- OH-terminated amorphous SiO2 (4.1 OH nm⁻²), band of the Si-O stretch of O bonded to Hf and Si (mixed with the symmetric Hf-O stretch of O bonded to Hf and Si; the higher in wavenumber of 2 such; one mode per cell) at the reacting site after the step O-H* + O-HfCl3* → (O)2HfCl2* + HCl (earlier: HfCl4 binds at O-H and loses Cl as HCl), lateral cell size 1.5 nm²: rev-vdW-DF2 (remark: such values missed their lab check in r2SCAN+rVV10; one small patch, and a learned potential made the glass; the product may have lower forms) harmonic vibrational wavenumber ν̃ 1041 1/cm
- H-terminated Si(110) (one H per surface Si atom), band of the bend of SiH bonded to three Si (2 modes per cell) at the reacting site before the step Si-H* + HfCl4 → Si-HfCl3* + HCl, lateral cell size 1.3 nm²: r2SCAN+rVV10 harmonic freq. (intensity-weighted avg.) 629 1/cm, harmonic frequency of the deuterated isotopologue (D replacing H) 470 1/cm